With harmonic transition-state theory on r2SCAN+rVV10//rev-vdW-DF2, we obtain for the formation of acac* and O* from CH3C(O)2CHC(CH3)O* on the (10-11) surface of Ru (acac: acetylacetonate) (remark: the same calculation in rev-vdW-DF2 missed its lab check on barriers) a log10 of the rate constant of the forward reaction in s⁻¹ at 200 °C of 9.7, a log10 of the rate constant of the forward reaction in s⁻¹ at 300 °C of 10.4, a log10 of the rate constant of the forward reaction in s⁻¹ at 400 °C of 10.9 and a log₁₀(k_−1/s⁻¹), reverse step, per site with θ = 1 for each reacting adsorbate, T = 300 °C of 0.2.
With harmonic transition-state theory on rev-vdW-DF2, we obtain for the bond scission of adsorbed CH3C(CH)CH2 that gives CH3C(CH)CH* and H* on molybdenum (110) (remark: this method missed its lab check on barriers) a log10 of the rate constant of the forward reaction in s⁻¹ at 200 °C of 10.3, a log10 of the rate constant of the forward reaction in s⁻¹ at 300 °C of 10.9, a log10 of the rate constant of the forward reaction in s⁻¹ at 400 °C of 11.3 and a log₁₀(k_−1/s⁻¹), reverse step, per site with θ = 1 for each reacting adsorbate, T = 300 °C of 5.6.
Calculations on the reaction CHCHCHCCHC* + O* → CCHCHCCHC* + OH* on Rh(111) with harmonic transition-state theory on r2SCAN+rVV10//rev-vdW-DF2 (remark: the same calculation in rev-vdW-DF2 missed its lab check on barriers; the slab's lower magnetic state isn't used) yield a log10 k_fwd (s⁻¹ per site, unit coverages) at 200 °C of -0.6, a log10 k_fwd (s⁻¹ per site, unit coverages) at 300 °C of 1.8, a log10 k_fwd (s⁻¹ per site, unit coverages) at 400 °C of 3.5 and a log₁₀(k_−1/s⁻¹), reverse step, per site with θ = 1 for each reacting adsorbate, T = 300 °C of 1.0.
Calculations on the loss of C2H5* from Zn(C2H5)* to leave Zn* on the Co(0001) facet with harmonic transition-state theory on r2SCAN+rVV10//rev-vdW-DF2 (remark: the same calculation in rev-vdW-DF2 missed its lab check on barriers) yield a log10 of the rate constant of the forward reaction in s⁻¹ at 200 °C of 3.5, a log10 of the rate constant of the forward reaction in s⁻¹ at 300 °C of 5.0, a log10 of the rate constant of the forward reaction in s⁻¹ at 400 °C of 6.0 and a log₁₀(k_−1/s⁻¹), reverse step, per site with θ = 1 for each reacting adsorbate, T = 300 °C of 4.6.
With harmonic transition-state theory on r2SCAN+rVV10//rev-vdW-DF2, we obtain for dissociation of adsorbed SiI2OCH(CH3)2 into SiIOCH(CH3)2* and I* on Si-terminated C54 TiSi2(111) (remark: the same calculation in rev-vdW-DF2 missed its lab check on barriers) a log10 of the rate constant of the forward reaction in s⁻¹ at 200 °C of 11.1, a log10 of the rate constant of the forward reaction in s⁻¹ at 300 °C of 11.4, a log10 of the rate constant of the forward reaction in s⁻¹ at 400 °C of 11.7 and a log₁₀(k_−1/s⁻¹), reverse step, per site with θ = 1 for each reacting adsorbate, T = 300 °C of 10.5.
Calculations on AlCl4* dissociation to AlCl3* + Cl* on the IrAl(110) surface exposing both Al and Ir with harmonic transition-state theory on rev-vdW-DF2 (remark: this method missed its lab check on barriers; an earlier saddle may be higher) yield a log10 of the rate constant of the forward reaction in s⁻¹ at 200 °C of 10.3, a log10 of the rate constant of the forward reaction in s⁻¹ at 300 °C of 10.7, a log10 of the rate constant of the forward reaction in s⁻¹ at 400 °C of 11.0 and a log₁₀(k_−1/s⁻¹), reverse step, per site with θ = 1 for each reacting adsorbate, T = 300 °C of 5.5.
With harmonic transition-state theory on r2SCAN+rVV10//rev-vdW-DF2, we obtain for scission of a ring bond in cyclo[C(CHC)CHCHCHCH]*, yielding CHCHCHCHCCHC*, on Ir(111) (remark: the same calculation in rev-vdW-DF2 missed its lab check on barriers) a log10 of the rate constant of the forward reaction in s⁻¹ at 200 °C of -0.1, a log10 of the rate constant of the forward reaction in s⁻¹ at 300 °C of 2.2, a log10 of the rate constant of the forward reaction in s⁻¹ at 400 °C of 3.9 and a log10 k_r (s⁻¹) for the reverse reaction at 300 °C of 1.6.
With harmonic transition-state theory on r2SCAN+rVV10//rev-vdW-DF2, we obtain for SiBrI3* → SiI3* + Br* on the Si-terminated tetragonal MoSi2(112) surface (remark: the same calculation in rev-vdW-DF2 missed its lab check on barriers) a log10 of the rate constant of the forward reaction in s⁻¹ at 200 °C of 9.5, a log10 of the rate constant of the forward reaction in s⁻¹ at 300 °C of 10.1, a log10 of the rate constant of the forward reaction in s⁻¹ at 400 °C of 10.6, a log₁₀(k_−1/s⁻¹), reverse step, per site with θ = 1 for each reacting adsorbate, T = 300 °C of -5.2 and a common logarithm of the reaction probability per molecule striking the surface from the gas at 300 °C of -0.6.
Calculations on the reaction Ir(cyclo[CCHCHCHCH])(C2H4)2* → Ir(C2H4)2* + cyclo[CCHCHCHCH]* on Si-terminated IrSi(011) (axes b < a < c) with harmonic transition-state theory on optB88-vdW//rev-vdW-DF2 (remark: the same calculation in rev-vdW-DF2 missed its lab check on barriers) yield a log10 of the rate constant of the forward reaction in s⁻¹ at 200 °C of 3.0, a log10 of the rate constant of the forward reaction in s⁻¹ at 300 °C of 4.8, a log10 of the rate constant of the forward reaction in s⁻¹ at 400 °C of 6.1 and a log₁₀(k_−1/s⁻¹), reverse step, per site with θ = 1 for each reacting adsorbate, T = 300 °C of 3.2.
With harmonic transition-state theory on r2SCAN+rVV10//rev-vdW-DF2, we obtain for SiI4* dissociation to SiI3* + I* on the NiSi(111) surface exposing both Ni and Si (remark: the same calculation in rev-vdW-DF2 missed its lab check on barriers; the saddle is mainly another motion than the bond's breaking) a log10 of the rate constant of the forward reaction in s⁻¹ at 200 °C of 11.9, a log10 of the rate constant of the forward reaction in s⁻¹ at 300 °C of 12.0, a log10 of the rate constant of the forward reaction in s⁻¹ at 400 °C of 12.1, a log₁₀(k_−1/s⁻¹), reverse step, per site with θ = 1 for each reacting adsorbate, T = 300 °C of -6.5 and a common logarithm of the reaction probability per molecule striking the surface from the gas at 300 °C of 0.0.
With harmonic transition-state theory on optB88-vdW//rev-vdW-DF2, we obtain for CCCHCC(ads) → CHCC(ads) + C2(ads) on mixed-terminated (Al/Rh) RhAl(110) (remark: the same calculation in rev-vdW-DF2 missed its lab check on barriers) a log10 of the rate constant of the forward reaction in s⁻¹ at 200 °C of -6.8, a log10 of the rate constant of the forward reaction in s⁻¹ at 300 °C of -3.4, a log10 of the rate constant of the forward reaction in s⁻¹ at 400 °C of -1.0 and a log₁₀(k_−1/s⁻¹), reverse step, per site with θ = 1 for each reacting adsorbate, T = 300 °C of 3.0.
With harmonic transition-state theory on r2SCAN+rVV10//rev-vdW-DF2, we obtain for the reaction iPr-amd* + CH3CH2OH* → HiPr-amd* + CH3CH2O* on Cu(111) (HiPr-amd: N,N'-diisopropylacetamidine, iPr-amd: N,N'-diisopropylacetamidinate) (remark: the same calculation in rev-vdW-DF2 missed its lab check on barriers) a log10 k_fwd (s⁻¹ per site, unit coverages) at 200 °C of 11.7, a log10 k_fwd (s⁻¹ per site, unit coverages) at 300 °C of 11.6, a log10 k_fwd (s⁻¹ per site, unit coverages) at 400 °C of 11.5 and a log₁₀(k_−1/s⁻¹), reverse step, per site with θ = 1 for each reacting adsorbate, T = 300 °C of 9.6.
With harmonic transition-state theory on optB88-vdW//rev-vdW-DF2, we obtain for the reaction Al(CH3)2ClI* → Al(CH3)ClI* + CH3* on Al-terminated Al3Ti(110) (remark: the same calculation in rev-vdW-DF2 missed its lab check on barriers; further bonds break past the saddle) a log10 of the rate constant of the forward reaction in s⁻¹ at 200 °C of 1.9, a log10 of the rate constant of the forward reaction in s⁻¹ at 300 °C of 3.9, a log10 of the rate constant of the forward reaction in s⁻¹ at 400 °C of 5.3 and a log₁₀(k_−1/s⁻¹), reverse step, per site with θ = 1 for each reacting adsorbate, T = 300 °C of 1.3.
With harmonic transition-state theory on r2SCAN+rVV10//rev-vdW-DF2, we obtain for the reaction SiICH3* → SiCH3* + I* on Si-terminated PtSi(011) (axes b < a < c) (remark: the same calculation in rev-vdW-DF2 missed its lab check on barriers) a log10 of the rate constant of the forward reaction in s⁻¹ at 200 °C of 9.9, a log10 of the rate constant of the forward reaction in s⁻¹ at 300 °C of 10.3, a log10 of the rate constant of the forward reaction in s⁻¹ at 400 °C of 10.6 and a log₁₀(k_−1/s⁻¹), reverse step, per site with θ = 1 for each reacting adsorbate, T = 300 °C of 6.7.